First-principles data

Formula; System; Method; Remark; Intrinsic coercive field from the path's steepest slope (forward) [MV/cm]; Intrinsic coercive field from the path's steepest slope (backward) [MV/cm]
Pca2₁ ZrO2 with 6.25% Si on the cation sites; (111) layer under equibiaxial strain of +1%, one Zr30Si2O64 special quasi-random cell, domain-wall-free polarization reversal through the tetragonal phase; LDA; "the same calculation in r2SCAN+rVV10 missed its lab check; the polar phase is strongly distorted; real films switch at far lower fields"; 10.6; 21.6
polar orthorhombic (Pca21) HfO2 with Ba on 3.12% of the cation sites and compensating vacancies on 1.56% of the O sites; (111) film at +2% biaxial strain, one quasi-random Hf31BaO63 cell, uniform polarization reversal with oxygen crossing the cation planes, through Pbcm; LDA; "the same calculation in r2SCAN+rVV10 missed its lab check; real films switch at far lower fields"; 20.2; 18.5
polar orthorhombic (Pca21) ZrO2 with Y on 6.25% of the cation sites and Nb on 6.25% of the cation sites; stress-free, one quasi-random Zr28Y2Nb2O64 cell, uniform polarization reversal through the tetragonal structure; r²SCAN+rVV10; "this method missed its lab check; probably an upper bound; real films switch at far lower fields"; 8.6; 8.8
Y-doped polar orthorhombic Hf0.5Zr0.5O2 (Pca2₁) with Y on 6.25% of cation sites and charge-compensating vacancies on 1.56% of O sites; (001) thin film, in-plane biaxial strain -1%, one Hf15Zr15Y2O63 quasirandom supercell, homogeneous ferroelectric switching along the Pbcm path in which O²⁻ penetrates the cation planes; LDA; "the same calculation in r2SCAN+rVV10 missed its lab check; real films switch at far lower fields"; 19.2; 18.4
boron-doped wurtzite GaN (4.17% of cation sites); stress-free, single Ga46B2N48 special quasirandom structure, collective polarization reversal through the hexagonal-BN-like intermediate; GGA-PBEsol; "the same calculation in r2SCAN+rVV10 missed its lab check; real films switch at far lower fields"; 37.0; 37.2
Pca2₁ HfO2 with 6.25% Ce on the cation sites; (001) thin film, in-plane biaxial strain -1%, one Hf30Ce2O64 quasirandom supercell, homogeneous ferroelectric switching along the Pbcm path in which O²⁻ penetrates the cation planes; LDA; "the same calculation in r2SCAN+rVV10 missed its lab check; real films switch at far lower fields"; 21.3; 20.7
Sc-doped polar orthorhombic ZrO2 (Pca2₁) with Sc on 6.25% of cation sites and charge-compensating vacancies on 1.56% of O sites; biaxially strained (-3%) (001) film, single Zr30Sc2O63 SQS, coherent polarization reversal by exchange of the polar and nonpolar spacer layers; r²SCAN; "the same calculation in r2SCAN+rVV10 missed its lab check; real films switch at far lower fields"; 9.2; 7.3